First-principles data

According to r2SCAN+rVV10, NiMo2W (R-3m) (in the unit cell of NbMo2Ni) has a DOS within ~0.2 eV of EF of 0.902 states/eV per atom and a mean Fermi velocity ⟨vF⟩ of 4.310 10⁵ m/s.